Simulation summary

trigonal Sn4Ir in No. 152 / r2SCAN / iridium 5d density of states at the Fermi energy per eV per iridium atom 0.19 / tin 5s density of states at the Fermi energy per eV per tin atom 0.061 / tin 5p density of states at the Fermi energy per eV per tin atom 0.19
orthorhombic Ga3RhSc2YGe2 in No. 38 / r2SCAN / elastic stiffness C11 202 GPa / elastic stiffness C12 67.3 GPa / elastic stiffness C13 72.9 GPa / elastic stiffness C22 183 GPa / elastic stiffness C23 55.8 GPa / elastic stiffness C33 178 GPa
monoclinic Cr2ScBi3O12 in No. 15 / r2SCAN / energy separation between the two highest valence bands 0.00 eV
tetragonal BiYO2F2 in No. 115 / HSE06 / calculated energy band gap 3.2 eV
tetragonal Ta2RaRb2O7 in No. 139 / r2SCAN / rubidium electric field gradient (V_zz) 1.49 ×10²¹ V/m² / EFG asymmetry parameter η at the Rb site 0.00 / absolute value of the nuclear quadrupole coupling constant of rubidium 4.80 MHz / highest NQR transition frequency for Rb 2.40 MHz / radium electric field gradient (V_zz) 5.93 ×10²¹ V/m² / EFG asymmetry parameter η at the Ra site 0.00
orthorhombic Co2MoTa3 in No. 42 / r2SCAN / average Bader volume of Ta 15.3 Å^3 / average Bader volume of Mo 16.7 Å^3 / average Bader volume of Co 13.6 Å^3
CsRbFeBr4 in P-1 / r2SCAN+U+rVV10 / hole effective mass at 18° from the b axis 26 m_e
tetragonal ZnCo2Ti3 in No. 123 / r2SCAN / σ_abs/V for a small spherical nanoparticle in water at λ = 400–700 nm 9.8 μm²/μm³ / σ_abs/V for a small spherical nanoparticle in water at λ = 700–1350 nm 5.5 μm²/μm³